Simulation summary

TiNb₂B₆ (R-3m, rhombohedral)
functional: hybrid DFT (HSE06)
bulk modulus: 299 GPa

MoSiGe (P3₂12, trigonal), at 3 GPa
functional: hybrid DFT (HSE06)
volume: 14 Å³ per atom